Calculated properties

SrAcGaTiO6 [F-43m], gap: own, wavelength: 266, thickness: 500 by r2SCAN with independent particles and PBE0's gap -> spread of the absorption onset energy E_onset between polarisations 0.00 eV, optical absorption coefficient α at 266 nm 0.00 per μm, maximum theoretical power conversion efficiency (PCE) of a solar absorber layer 500 nm thick 0.0 %, high-frequency dielectric constant ε_∞ in the independent-particle approximation 4.15, Abbe number V_d 43.1
KUS3 [Cmcm] by r2SCAN with independent particles and HSE06's gap -> spread of the absorption onset energy E_onset between polarisations 0.40 eV, high-frequency dielectric constant ε_∞ in the independent-particle approximation 6.11, maximum theoretical power conversion efficiency (PCE) of a solar absorber layer 30 nm thick 8.6 %, optical absorption coefficient α at 589 nm 0.55 per μm
orthorhombic ordered W0.5Mo0.5O2 [Cmmm] by r2SCAN+U with independent particles and r2SCAN+U's gap -> spread of the absorption onset energy E_onset between polarisations 0.57 eV, high-frequency dielectric constant ε_∞ in the independent-particle approximation 6.95, optical absorption coefficient α at 589 nm 13.09 per μm, maximum theoretical power conversion efficiency (PCE) of a solar absorber layer 30 nm thick 2.1 %
Ti3O5 [C2/m] by r2SCAN+U with independent particles and r2SCAN+U's gap -> spread of the absorption onset energy E_onset between polarisations 0.39 eV, high-frequency dielectric constant ε_∞ in the independent-particle approximation 8.69, optical absorption coefficient α at 589 nm 3.84 per μm, maximum theoretical power conversion efficiency (PCE) of a solar absorber layer 30 nm thick 6.3 %
triclinic AlCr12O48Rh7 [P1] by r2SCAN+U with independent particles and r2SCAN+U's gap -> spread of the absorption onset energy E_onset between polarisations 0.07 eV, high-frequency dielectric constant ε_∞ in the independent-particle approximation 9.19, optical absorption coefficient α at 589 nm 35.23 per μm, maximum theoretical power conversion efficiency (PCE) of a solar absorber layer 30 nm thick 16.8 %
hexagonal CSi [P6222], gap: HSE06, wavelength: 589, thickness: 500 by r2SCAN with independent particles and HSE06's gap -> spread of the absorption onset energy E_onset between polarisations 0.19 eV, optical absorption coefficient α at 589 nm 0.00 per μm, maximum theoretical power conversion efficiency (PCE) of a solar absorber layer 500 nm thick 0.0 %, high-frequency dielectric constant ε_∞ in the independent-particle approximation 9.17; vs experiment: CSi (phase not stated): electronic permittivity = 6.7 (table mostly at 300 K)
tetragonal Lu2O7Pb4 [P-42m] by r2SCAN with independent particles and HSE06's gap -> spread of the absorption onset energy E_onset between polarisations 1.19 eV, high-frequency dielectric constant ε_∞ in the independent-particle approximation 5.47, maximum theoretical power conversion efficiency (PCE) of a solar absorber layer 500 nm thick 22.4 %, optical absorption coefficient α at 589 nm 1.51 per μm
orthorhombic ordered In0.4Al0.6As [Imm2], gap: own, wavelength: 1550, thickness: 500 by r2SCAN with independent particles and r2SCANh's gap -> spread of the absorption onset energy E_onset between polarisations 0.18 eV, optical absorption coefficient α at 1550 nm 0.00 per μm, maximum theoretical power conversion efficiency (PCE) of a solar absorber layer 500 nm thick 20.4 %, high-frequency dielectric constant ε_∞ in the independent-particle approximation 8.79
rhombohedral ordered Zr0.5Ti0.5VO3 [R3] by r2SCAN+U with independent particles and r2SCAN+U's gap -> spread of the absorption onset energy E_onset between polarisations 0.00 eV, high-frequency dielectric constant ε_∞ in the independent-particle approximation 7.42, optical absorption coefficient α at 589 nm 3.38 per μm, maximum theoretical power conversion efficiency (PCE) of a solar absorber layer 30 nm thick 16.0 %
orthorhombic Cr3O12Rh2 [Pbcn] by r2SCAN+U with independent particles and r2SCAN+U's gap -> spread of the absorption onset energy E_onset between polarisations 0.03 eV, high-frequency dielectric constant ε_∞ in the independent-particle approximation 9.32, optical absorption coefficient α at 589 nm 32.43 per μm, maximum theoretical power conversion efficiency (PCE) of a solar absorber layer 30 nm thick 9.4 %
orthorhombic DyN3W [Pna21] by r2SCAN with independent particles and G0W0's gap -> spread of the absorption onset energy E_onset between polarisations 0.06 eV, high-frequency dielectric constant ε_∞ in the independent-particle approximation 10.88, maximum theoretical power conversion efficiency (PCE) of a solar absorber layer 500 nm thick 17.6 %, optical absorption coefficient α at 589 nm 0.25 per μm
AlNbO3 [P-6m2] by r2SCAN+rVV10 with independent particles and HSE06's gap -> spread of the absorption onset energy E_onset between polarisations 0.24 eV, high-frequency dielectric constant ε_∞ in the independent-particle approximation 6.98, maximum theoretical power conversion efficiency (PCE) of a solar absorber layer 500 nm thick 8.1 %, optical absorption coefficient α at 589 nm 0.00 per μm
rhombohedral O3TiV [R-3], gap: HSE06, wavelength: 589, thickness: 30 by r2SCAN+U with independent particles and HSE06's gap -> spread of the absorption onset energy E_onset between polarisations 0.00 eV, optical absorption coefficient α at 589 nm 51.13 per μm, maximum theoretical power conversion efficiency (PCE) of a solar absorber layer 30 nm thick 17.0 %, high-frequency dielectric constant ε_∞ in the independent-particle approximation 7.81
monoclinic ordered Hg0.5Zn0.5SiAs2 [Pc], gap: own, wavelength: 1064, thickness: 500 by r2SCAN with independent particles and HSEsol's gap -> spread of the absorption onset energy E_onset between polarisations 0.18 eV, optical absorption coefficient α at 1064 nm 0.00 per μm, maximum theoretical power conversion efficiency (PCE) of a solar absorber layer 500 nm thick 25.6 %, high-frequency dielectric constant ε_∞ in the independent-particle approximation 11.44
rhombohedral Ca10Li2S18Si4Sr5 [R-3m] by r2SCAN+rVV10 with independent particles and HSE06's gap -> spread of the absorption onset energy E_onset between polarisations 2.22 eV, maximum theoretical power conversion efficiency (PCE) of a solar absorber layer 500 nm thick 25.8 %
orthorhombic GaSe [Pnnm] by r2SCAN with independent particles and HSE06's gap -> spread of the absorption onset energy E_onset between polarisations 0.41 eV, high-frequency dielectric constant ε_∞ in the independent-particle approximation 9.85, maximum theoretical power conversion efficiency (PCE) of a solar absorber layer 500 nm thick 13.7 %, optical absorption coefficient α at 589 nm 0.00 per μm; vs experiment: GaSe (phase not stated): electronic permittivity = 6.55
InTe [R3m] by r2SCAN+rVV10 with independent particles and HSE06's gap -> spread of the absorption onset energy E_onset between polarisations 1.05 eV, high-frequency dielectric constant ε_∞ in the independent-particle approximation 8.97, maximum theoretical power conversion efficiency (PCE) of a solar absorber layer 500 nm thick 24.0 %, optical absorption coefficient α at 589 nm 2.52 per μm
hexagonal Ba3CdTe5 [P63/m] by r2SCAN+rVV10 with independent particles and HSE06's gap -> spread of the absorption onset energy E_onset between polarisations 0.22 eV, high-frequency dielectric constant ε_∞ in the independent-particle approximation 7.91, maximum theoretical power conversion efficiency (PCE) of a solar absorber layer 500 nm thick 12.7 %, optical absorption coefficient α at 589 nm 4.49 per μm
YZr2Pt2AuSb4 [Cc] by r2SCAN with independent particles and HSE06's gap -> spread of the absorption onset energy E_onset between polarisations 0.01 eV, high-frequency dielectric constant ε_∞ in the independent-particle approximation 24.01, maximum theoretical power conversion efficiency (PCE) of a solar absorber layer 30 nm thick 16.8 %, optical absorption coefficient α at 589 nm 60.91 per μm
RbInBr2 [Pnma] by r2SCAN with independent particles and HSE06's gap -> spread of the absorption onset energy E_onset between polarisations 2.70 eV, high-frequency dielectric constant ε_∞ in the independent-particle approximation 5.15, maximum theoretical power conversion efficiency (PCE) of a solar absorber layer 500 nm thick 28.2 %
Zn2SnSeSCl4 [Pmm2] by r2SCAN+rVV10 with independent particles and HSE06's gap -> spread of the absorption onset energy E_onset between polarisations 1.54 eV, high-frequency dielectric constant ε_∞ in the independent-particle approximation 4.16, maximum theoretical power conversion efficiency (PCE) of a solar absorber layer 500 nm thick 8.9 %, optical absorption coefficient α at 589 nm 0.00 per μm
rhombohedral ordered GaGe0.75Si0.25Se [R-3m] by r2SCAN+D4 with independent particles and HSE06's gap -> spread of the absorption onset energy E_onset between polarisations 1.03 eV, maximum theoretical power conversion efficiency (PCE) of a solar absorber layer 500 nm thick 26.5 %, high-frequency dielectric constant ε_∞ in the independent-particle approximation 8.76, optical absorption coefficient α at 589 nm 2.34 per μm
monoclinic GeO9V3 [Cc] by r2SCAN+U with independent particles and r2SCAN+U's gap -> spread of the absorption onset energy E_onset between polarisations 0.15 eV, high-frequency dielectric constant ε_∞ in the independent-particle approximation 5.81, optical absorption coefficient α at 589 nm 4.90 per μm, maximum theoretical power conversion efficiency (PCE) of a solar absorber layer 30 nm thick 6.9 %
trigonal GaGeIn2S3 [P-3m1] by r2SCAN with independent particles and HSE06's gap -> spread of the absorption onset energy E_onset between polarisations 1.10 eV, high-frequency dielectric constant ε_∞ in the independent-particle approximation 7.57, maximum theoretical power conversion efficiency (PCE) of a solar absorber layer 500 nm thick 15.0 %, optical absorption coefficient α at 589 nm 2.53 per μm